{"formula": "Hf4MoGe3", "sg": "#140", "case": "(001) surface plane", "xc": "r2SCAN", "work function Φ [eV]": 3.90}
{"formula": "Na4YNbO6", "sg": "#5", "case": "neutral Nb vacancy defect", "xc": "PBEsol", "change in total supercell magnetisation on introducing a vacancy [μB]": 1}
{"formula": "KNi2Al2SbSi2O12", "sg": "#5", "xc": "r2SCAN+U", "bulk modulus B0 [GPa]": 63}
{"formula": "AlW3Te6", "sg": "#44", "xc": "r2SCAN+rVV10", "bulk modulus B0 [GPa]": 78}
{"formula": "Ba8SnO6", "sg": "#139", "xc": "HSE06", "calculated direct gap Eg^dir [eV]": 0.33}
{"formula": "NaRh3O6", "sg": "#25", "xc": "r2SCAN", "remark": "the magnetic order is undecided", "magnetic moment per atom [μ_B/atom]": 0.00}
{"formula": "NiPt2Bi3", "sg": "P63/mmc", "xc": "r2SCAN", "bulk modulus B0 [GPa]": 112}
{"formula": "CsIrAs2Se6", "sg": "C2/m", "xc": "r2SCAN", "vertical energy spacing from the valence band edge to the next band below [eV]": 0.41}
{"formula": "La3Mg3Ni2Rh", "sg": "P-62m", "xc": "r2SCAN", "E_f [eV atom⁻¹]": -0.34}
{"formula": "Sc3ZrP4", "sg": "#65", "xc": "r2SCAN", "E_f [eV atom⁻¹]": -1.67}
{"formula": "La4CrHfRu2O12", "sg": "P21/c", "xc": "r2SCAN", "remark": "the magnetic order is undecided", "largest atomic magnetic moment [μB]": 2.32, "μ_0M_s [T]": 0.00}
{"formula": "Cu2GeI4", "sg": "#164", "xc": "r2SCAN", "ρ_calc [g/cc]": 5.27, "energy above the convex hull of competing phases [meV/atom]": 10, "cohesion energy [eV atom⁻¹]": 2.63}